Computed values

Crystal, Space group, Case, Method, Result
Rb3K2AgSb2, R-3m, "neutral Sb vacancy, 32-atom cell, from the pure elements", GGA-PBEsol, formation enthalpy 2.81 eV
GeI3Tl, Pnma, "(010) facet, 6.5 Å thin film", sX-LDA, electron affinity (EA) 3.99 eV